Calculated properties

orthorhombic Fe<sub>3</sub>O<sub>4</sub> (ferroferric oxide) in #38, Ni incorporated on the Fe sublattice (Ni<sub>Fe</sub>) (site 1 of 2), 1 in every 18 substituted by DFT (PBEsol) (remark: doubtful: it relaxed to a cell whose proportions differ from the given one's by over 8%) => density of states within about 0.4 eV of the Fermi level 0.566 states/eV per atom, spin polarisation near the Fermi level 0.61 %, net spin moment of the cell 2.114 μB, largest spin moment on one atom 3.532 μB
tetragonal RuAl<sub>5</sub> in #140, Si incorporated on the Al sublattice (Si<sub>Al</sub>) (2-fold site), with 10% silicon by LAK => density of states within about 0.4 eV of the Fermi level 0.352 states/eV per atom
cubic Fe<sub>5</sub>Al<sub>8</sub> in #217 by OFR2 => density of states within about 0.4 eV of the Fermi level 0.441 states/eV per atom, spin polarisation near the Fermi level -45.74 %, largest spin moment on one atom 1.943 μB
Ca5Pb3 in P63/mcm, Ga substituting for Pb, 1 in 12 by DFT (PBEsol) => density of states within about 0.4 eV of the Fermi level 0.675 states/eV per atom